Simulation summary

Compound, System, Functional, Remark, C_Q(¹⁷O) [MHz]
low-density amorphous InGaZnO4 (4.75 g/cm³), "O atom (bonded to 2 In, 1 Ga and 1 Zn at 1.92 to 2.25 Å), sample 4, generated by quenching, no defect introduced", HSE06 on r2SCAN geometries, such values missed their lab check; a learned potential made the glass, 2.68